DFT results

ferroelectric orthorhombic ZrO₂ ([010], [100] shear strain component = +4.5%) was studied in mBJ, where its directional harmonic mean hole mass ⟨1/mh*⟩⁻¹ equals 2.304 m₀.
C₇H₆FN₃O₄S₂ [P1] was studied in r2SCAN+D3(BJ) (remark: doubtful: the cell isn't fully relaxed), where its directional harmonic mean hole mass ⟨1/mh*⟩⁻¹ equals 5.893 m₀.
RuMg₂H₆ [Fm3̄m] (at 3 GPa) was studied in r²SCAN (remark: doubtful), where its directional harmonic mean hole mass ⟨1/mh*⟩⁻¹ equals 7.307 m₀.
Within r²SCAN, LaAgTiO4 [P4/nmm] (at 3 GPa) is found to have a directional harmonic mean hole mass ⟨1/mh*⟩⁻¹ of 1.305 m₀.